First-principles data

ReSc2O5 [#85], at the lattice parameters of Y2ReO5 | PBEsol (remark: doubtful) | effective mass of electrons: 1.46 m_e
Ba2SnGeTe4, sheet | GLLB-SC | effective mass of electrons: 0.31 m_e
GaB5N6 [P-62m], -2.4% biaxial strain in the (11-20) plane, other dimensions held | LDA (remark: doubtful) | effective mass of electrons: 0.92 m_e
ZnMgSSe [#156] | PBE | effective mass of electrons: 0.18 m_e